First-principles data

compound, space group, functional, result
Rb₂CuAuO₄, Amm2, r²SCAN, highest zone-centre vibration of the computed cell 643.9 cm⁻¹; energy of mixing from RbCuO2 and RbAuO2 in the Cmcm structure 12.08 meV/atom
LaCuTe₂, P-42₁m, r²SCAN, highest zone-centre vibration of the computed cell 157.0 cm⁻¹